A pair made of N incorporated on the O sublattice and N incorporated on the O sublattice (N_{O}–N_{O}) in sapphire (Al2O3) (charge -1, spin 1/2, about C1 symmetry, nucleus: Al with 5 O at 1.87 to 1.98 Å and 1 N at 1.99 Å, 4.58 Å from the atom with the most spin) was studied in PBEsol on HSE06 geometries (remark: the isotropic part lacks core polarization), where its a_iso(²⁷Al) equals 59.0 MHz and its ²⁷Al anisotropic hyperfine constant b (A∥ = a + 2b) equals 6.34 MHz.